GGA-PBE gives the (100) face of Ga₂Sc₂Li (space group P4/mbm, #127) (10.3-Å-thick slab) a specific surface energy of 1.35 J/m².
GGA-PBE predicts that the Yᵢ[0] defect in NbYO₄ (space group P2₁, #4) (24 atoms/cell) has a total magnetization of the cell of 0.944 μ_B and a maximum site-projected spin moment of 0.413 μ_B.
GGA-PBEsol gives the Mn_Cd defect (site 3 of 5) in Cd₅S₄Se (space group Cm, #8) (1 out of 15) a substitution energy E_sub of 0.43 eV.
optB88-vdW gives the V_B[0] defect in Al₂Ru₂LaB (space group P4/mmm, #123) (24-atom supercell, elemental reference states) (remark: doubtful: it includes the strain energy of another functional's geometry) a ΔEf of 1.72 eV.
optB88-vdW gives the V_Ge[0] defect (site 5 of 5) in SnGe₇ (space group Amm2, #38) (32 atoms/cell) a density of states within about 0.4 eV of the Fermi energy of 0.187 states/eV per atom.
GGA-PBEsol gives NbCu (space group P63/mmc) a lattice parameter a of 3.975 angstrom, a lattice constant c of 4.661 angstrom, a calculated density of 8.149 g/cc, an average distance from each atom to its closest neighbor of 2.452 angstrom and a min. internuclear distance of 2.330 angstrom.
LDA predicts that the Ge_Al defect (next to 1 Cu and 3 Ru) in Al₄CuRu (space group R-3m, #166) (1 out of 16) has a lattice parameter a of 4.002 angstrom, a lattice constant c of 20.45 angstrom, a mean dopant–neighbour distance over the 4 closest atoms of 2.407 angstrom and a ΔV_atom/V_atom of -0.726 %.
GGA-PBE gives MoN (space group P6₃/mmc, #194) a density of states within about 0.4 eV of the Fermi energy of 0.447 states/eV per atom.
PET-MAD-S 1.6+D3(BJ) (machine-learned potential) predicts that PtSn₂ZrSe₈ (space group P2/m, #10) (remark: without LO-TO splitting) has a highest-frequency Γ mode without LO–TO splitting of 238 1/cm.
GGA-PBE predicts that the (110) surface of rutile GeO2 (space group P42/mnm) (12.7 Å film) has an electron affinity of 6.55 eV.
GGA-PBE gives a neutral Ba vacancy in YBCO (YBa2Cu3O7) (26-atom cell) (remark: doubtful) a density of states within about 0.4 eV of the Fermi energy of 0.526 states/eV per atom.
r²SCAN gives NiHf₃Si₄ (space group Pm, #6) (remark: doubtful) a β angle of the conventional unit cell of 100.0 degrees.